First-principles data

Formula  Case  Functional  Remark  Al 2p3/2 CLS relative to the substrate component [eV]  Al 2p3/2 CLS in the initial-state approximation, relative to the substrate peak [eV]  Final-state relaxation term in BE(Al 2p3/2) − BE(substrate Al 2p3/2) [eV]
a-Al2O3 with OH coverage of 7.2 nm⁻²  surface Al atom (bonded to 5 O; 1.4 Å below the surface's top heavy atom)  r²SCAN ΔSCF on r²SCAN+rVV10 geometries  one small patch, and a learned potential made the glass; the surface is metastable, as it has a lower form  0.20  -0.23  0.43